Computed values

Zn2MgS2Se (Cm, no. 8), Ag_{Mg}, sublattice concentration 1/6 | DD-RSH-CAM | calculated widest gap in the density of states around E_F: 2.680 eV | calculated HOMO-LUMO energy gap ΔE_HL: 0.800 eV | net magnetic moment of the simulation cell (spin only): 1 μB | largest local magnetic moment (spin contribution): 0.322 μB
MoVTaC2 (R3m, no. 160), (11-20) surface plane, 6.0 Å thin film | DFT-HSE06 | density of states within about 0.2 eV of the Fermi energy: 0.361 states/eV per atom
Zn2SnSiN4 (Pmn21), Bi substituting for Si, 1 in 4 | MS-B86bl (remark: doubtful: it includes the strain energy of another functional's geometry) | ΔE_sub: 6.4 eV
HgSn2S3 (I4/mmm, no. 139), (100) surface plane, 3.9 Å thin film | PET-OMat-S (machine-learned potential) | surface energy γ: 0.1 J/m²
MgPSe3, S substituting for Se in a sheet, 1 in 24 | r2SCAN+D3(BJ) | ionization energy: 6.3 eV
MgSnZn2O4 (Cm) | DFT-r2SCAN (remark: doubtful) | reciprocal of the direction-averaged inverse hole effective mass: 2.267 m₀
Bi4InSe7 (P-3m1, no. 164), V_{Se} (q = 0) (site 3 of 4), 36-atom simulation cell, with respect to the elemental phases | HSE06+D3(BJ) (remark: doubtful: it includes the strain energy of another functional's geometry) | E_form: 2.2 eV
AgLiTl2IBrCl2 (Pmm2, no. 25) | BEEF-vdW (remark: doubtful: the cell and its end members may not have kept one structure) | mixing enthalpy with respect to Pmm2 Tl2LiAgBr2Cl2 and Pmm2 Tl2LiAgI2Cl2: -1.919 meV atom⁻¹
Hf5YN6 (C2/m, no. 12), (010) surface plane, 9.6 Å thin film | DFT-PBEsol | electron work function: 3.3 eV
Lu2Ba3O6 (I4/mmm, no. 139), (101) surface plane, 4.2 Å thin film | DFT-r2SCAN | electron affinity χ: 1.2 eV
SrGeN2 (P21/c, no. 14), Ge_{i} (q = 0), supercell of 32 atoms | DFT-HSE06 | calculated widest gap in the density of states around E_F: 2.816 eV | calculated HOMO-LUMO energy gap ΔE_HL: 2.816 eV
RhAgF4 (Cmmm, no. 65), Pd_{Rh}, 25% Pd doping | DFT-r2SCAN | net magnetic moment of the simulation cell (spin only): 1 μB | largest local magnetic moment (spin contribution): 1.025 μB